Crystal & Symmetry & Case & Method & Remark & Result & observed \\
\hline
MgPd$_{2}$Zr & P4/mmm & neutral Pd vacancy defect, 32-atom supercell, referenced to the pure elements & r²SCAN+D3(BJ)-ATM+SOC & doubtful: it includes the strain energy of another functional's geometry & defect formation enthalpy ΔH$_{f}$ 1.98 eV & - \\
CoFe$_{5}$Ni$_{4}$ & - & film, in (110) orientation,, ~8 Å thick ({310} of the parent tetragonal lattice), outermost Fe replaced by Pd & r2SCAN meta-GGA & - & net magnetization 1.73 μB/atom & - \\
Nb$_{2}$RhV$_{3}$ & P6$_{3}$/mmc & Mo incorporated on the vanadium sublattice, doped with 5.56% molybdenum & HSE06 hybrid DFT & - & electronic DOS in a window of about ±0.4 eV centered on the Fermi energy 0.696 states/eV per atom & - \\
Nb4C2SiGe & P-6m2 & (11-20) surface, 6.4 Å film & r2SCAN meta-GGA & - & vacuum work function 3.99 eV & - \\
(100)-oriented BeCd$_{3}$Te$_{4}$ surface & I$\bar{4}$2m & 15.7 Å slab & WC & - & calculated lowest direct band-gap energy E$_{dir}$ 0.656 eV & - \\
TiNb4WC4 & P-1 & Sc substituting for Ti, 1 in 4 & DFT (PBEsol) & - & substitution energy 0.31 eV & - \\
AlCoFeNi & F$\bar{4}$3m & Mn incorporated on the Co sublattice, substituted fraction x = 1/8 & HSE12s & doubtful & total spin magnetic moment of the cell 44.89 μB & - \\
AsScZr$_{2}$ & Cmcm & - & DFT (PBEsol) & - & electronic DOS in a window of about ±0.4 eV centered on the Fermi energy 0.883 states/eV per atom & - \\
Ba$_{6}$InMg$_{2}$ & Fmmm & neutral Ba vacancy defect (next to 9 Ba, 1 In and 3 Mg), 27-atom supercell, referenced to the pure elements & DFT-LDA & doubtful: it includes the strain energy of another functional's geometry & defect formation enthalpy ΔH$_{f}$ 2.06 eV & - \\
AlB2-type vanadium diboride & P6/mmm & Mo incorporated on the vanadium sublattice, substituted fraction x = 1/8 & MS-B86bl & - & substitution energy 1.43 eV & - \\
AuNiSbSn & - & film, in (11$\bar{2}$0) orientation,, ~10 Å thick, indexed on the ordered crystal's axes, outermost Sn replaced by In & SG4 & - & electronic DOS in a window of about ±0.2 eV centered on the Fermi energy 0.546 states/eV per atom & - \\
BaBi2O6 & P-31m & (11-20) surface, 5.6 Å film & DFT (PBEsol) & - & calculated energy band gap 1.17 eV & bulk BaBi2O6 (P-31m): optical gap 1.93 eV (diffuse reflectance) \\
Ca$_{2}$Ni$_{3}$RhSb$_{4}$ & P$\bar{4}$m2 & neutral antisite Sb on the Ca sublattice, supercell size: 30 atoms & HSE12 & - & electronic DOS in a window of about ±0.4 eV centered on the Fermi energy 0.362 states/eV per atom & - \\
CGa$_{2}$Mo$_{2}$ & P6$_{3}$/mmc & Si incorporated on the Ga sublattice, substituted fraction x = 1/16 & SOGGA & doubtful: it includes the strain energy of another functional's geometry & substitution energy -0.12 eV & - \\
(110)-oriented AuPdScZn surface & F$\bar{4}$3m & 9.0 Å slab & DFT-LDA & doubtful: the k-mesh, or the interpolation on it, may be too coarse & electronic DOS in a window of about ±0.2 eV centered on the Fermi energy 0.508 states/eV per atom & - \\
Ag$_{2}$Cu$_{4}$Ni & I4mm & - & HSE06 hybrid DFT & - & electronic DOS in a window of about ±0.2 eV centered on the Fermi energy 0.238 states/eV per atom & - \\
BiCuO$_{3}$ & P2$_{1}$/c & - & r²SCAN+D3(BJ)-ATM & doubtful & electron effective mass m* 1.35 m_e & - \\
InPtZn & - & film, in (110) orientation,, ~11 Å thick & HSE06 hybrid DFT & doubtful & electronic DOS in a window of about ±0.2 eV centered on the Fermi energy 0.369 states/eV per atom & - \\
Pt2CuIn4 & R-3m & (11-20) surface, 6.4 Å film & HSE06 hybrid DFT & - & electronic DOS in a window of about ±0.2 eV centered on the Fermi energy 0.418 states/eV per atom & - \\
ε-indium monoselenide & P$\bar{6}$m2 & Cu incorporated on the Se sublattice (site 1 of 2), substituted fraction x = 1/16 & DFT-LDA & doubtful & total spin magnetic moment of the cell 0.005 μB; maximum atom-resolved spin moment 0.000 μB & - \\
AuNi$_{2}$Sn$_{4}$ & R$\bar{3}$m & Mg incorporated on the Au sublattice, substituted fraction x = 1/4 & r²SCAN+SOC & - & electronic DOS in a window of about ±0.4 eV centered on the Fermi energy 0.355 states/eV per atom & - \\
copper germanium telluride (Cu$_{2}$GeTe$_{3}$) & Cm & - & r2SCAN meta-GGA & doubtful: a label or description may not fit the structure that was computed & lattice constant a 7.315 Å & - \\
InSb2Se4 & C2/m & - & r²SCAN+D3(BJ) & - & electronic DOS in a window of about ±0.4 eV centered on the Fermi energy 0.370 states/eV per atom & - \\
V3Mo3Sb2 & R32 & (10-10) surface, 8.1 Å film & DFT (PBEsol) & - & vacuum work function 4.16 eV & - \\
diniobium carbide (Nb$_{2}$C) & P$\bar{3}$m1 & Ge incorporated on the C sublattice, substituted fraction x = 1/9 & BEEF-vdW & - & substitution energy 3.98 eV & - \\
CaCu11Si & P-1 & - & DFT-LDA & - & electronic DOS in a window of about ±0.4 eV centered on the Fermi energy 0.314 states/eV per atom & - \\
(10$\bar{1}$0)-oriented As$_{2}$Ba$_{3}$BiNa$_{3}$ surface & P$\bar{6}$2m & 21.2 Å slab & optPBE-vdW & - & EA 2.20 eV & - \\
lithium oxide (Li$_{2}$O) & P4$_{2}$/mnm & (001) surface plane, 12.2 Å slab & r2SCAN meta-GGA & - & γ$_{surf}$ 1.30 J m-2 & - \\
Hf$_{5}$Ir$_{6}$Mg & Immm & - & HSEsol & - & calculated energy band gap 0.00 eV & - \\
Ca$_{3}$GaIn & - & film, in (001) orientation,, ~8 Å thick ({110} of the parent tetragonal lattice), outermost Ca replaced by Li & DFT (PBEsol) & - & electronic DOS in a window of about ±0.2 eV centered on the Fermi energy 0.535 states/eV per atom & - \\
MnPd$_{10}$ & C2/m & - & vdW-DF2 & - & net magnetization 0.49 μB/atom & - \\
CoAg2Al2 & I4mm & - & optB88-vdW & - & calculated energy band gap 0.00 eV & - \\